Computed values

Within SOGGA, Na4ZnSb2 [R-3m] is found to have an electron effective mass of 0.15 m0. BaSrPBr [R3m] was studied in N12 (remark: without LO-TO splitting), where its highest optical phonon frequency at Γ equals 227 cm-1.